Calculated properties

HfGeSi$_{4}$C$_{6}$ in P3m1, no. 156, (1,1) superlattice
functional: PET-OMat-S (machine-learned potential)
bulk modulus: 180 GPa

Sn2TeS3 in C2
functional: DFT (PBEsol)
remark: doubtful
hole mass (harmonic mean over directions): 0.477 m_e